At the DFT (PBEsol) level, LiScNiSn (F-43m, cubic) shows a bulk modulus B of 101 GPa.
According to DFT (PBEsol), InGa4PAs4 (R3m, rhombohedral) (-0.75% equibiaxial strain in (0001)) has an E(ε) − E(0) of 1.240 meV per atom and an average in-plane stress (σ_xx + σ_yy)/2 (tensile > 0) of -1.156 GPa.
According to DFT (PBEsol), WMoGeSi3 (P4/mmm) has an average DOS within approximately ±0.4 eV of the Fermi level of 0.140 states/eV per atom, a Hill shear modulus of 181.6 GPa, a VRH Young's modulus of 425.0 GPa, a C11 of 405.6 GPa, a C12 of 125.1 GPa and a C13 of 96.80 GPa.
According to HSE06 hybrid DFT, Ba2LiAuO4 (P4/mmm, tetragonal) (remark: without LO-TO splitting) has a maximum zone-center phonon frequency (no LO-TO splitting) of 600 cm^-1.
According to optB86b-vdW, TaPt (Pmma, orthorhombic) has an atomic volume of 16.2 Å^3/atom.
At the DFT (PBEsol) level, YInO3 (Pnma) (+2.25% shear strain between [001] and [010]) shows a lowest Γ-point phonon frequency excluding acoustic modes (imaginary reported as negative) of 33.02 cm^-1, a direction-averaged optical dielectric constant of 4.665 and an isotropically averaged refractive index n(λ → ∞) of 2.160.
At the PBEsol+D3(BJ) level, BaCaBiSbO6 (R3, rhombohedral) shows a conduction-band effective mass of 0.49 m₀.
At the rVV10 level, HfNb2Au9 (P-3m1, trigonal) (remark: doubtful: a missing or small moment may come from starting with too little spin, or none) shows an average DOS within approximately ±0.4 eV of the Fermi level of 1.427 states/eV per atom.
According to SOGGA, AgCu2Sn2 (P-6m2, hexagonal) has a calculated VBM–CBM gap of 0.00 eV.
At the PET-OMat-S (machine-learned potential) level, La2Ge2Se (R-3m, rhombohedral) ([0001]–[11-20] shear strain: +2.25%) (remark: without LO-TO splitting) shows a maximum zone-center phonon frequency (no LO-TO splitting) of 202 cm^-1.
At the HSE12s level, PbPO2Br (I4mm, tetragonal) shows a calculated lowest direct band-gap energy E_dir of 1.932 eV.
According to PET-OMat-S (machine-learned potential), MgLaCo2P2 (P-3m1, trigonal) has a Hill shear modulus of 63.62 GPa, a VRH Young's modulus of 160.5 GPa, a C11 of 202.5 GPa, a C12 of 80.09 GPa, a C13 of 61.14 GPa and a C33 of 200.8 GPa.
At the r2SCAN meta-GGA level, Na2HgSnCl6 (R3, rhombohedral) shows a hole effective mass m_h* harmonically averaged over directions of 1.354 m₀.
At the HSEsol level, CrHfAs2 (P-3m1, trigonal) (-2% equibiaxial strain in (0001)) shows an atomic volume of 17.6 Å^3/atom.
At the PET-OMat-S (machine-learned potential) level, TiRu2RhAl2 (P4mm, tetragonal) shows a bulk modulus B of 194 GPa.
According to r2SCAN+D3(BJ), ZnN6 (P21/c, monoclinic) (+1% equibiaxial strain in (001)) has an atomic volume of 13.6 Å^3/atom.
According to DFT (PBEsol), Fe7Pd (R-3m) (remark: without LO-TO splitting) has a maximum zone-center phonon frequency (no LO-TO splitting) of 279 cm^-1.
At the DFT (PBEsol) level, BaTa2As2O11 (R-3m) (-1.2% biaxial strain in the (11-20) plane) shows an atomic volume of 15.2 Å^3/atom.
According to r2SCAN+D3(BJ), Sn2GeSi (Fmm2, orthorhombic) (-0.5% equibiaxial strain in (100)) has an average DOS within approximately ±0.2 eV of the Fermi level of 0.071 states/eV per atom.
At the DFT-LDA level, NbSn3S8 (P-3m1, trigonal) (at 0.5 GPa) shows an average DOS within approximately ±0.4 eV of the Fermi level of 0.311 states/eV per atom.
At the optPBE-vdW level, HgGa2SeTe3 (P1, triclinic) shows a conduction-band effective mass of 0.08 m₀.
At the rev-vdW-DF2 level, Hf2ZnN (P63/mmc) (at 4.5 GPa) shows an average DOS within approximately ±0.2 eV of the Fermi level of 0.390 states/eV per atom.
At the HSE06 hybrid DFT level, CsScCdCl6 (P312, trigonal) shows a bulk modulus B of 15 GPa.
At the DFT (PBEsol) level, stannite Ag2ZnGeS4 (remark: without LO-TO splitting) shows a maximum zone-center phonon frequency (no LO-TO splitting) of 367 cm^-1.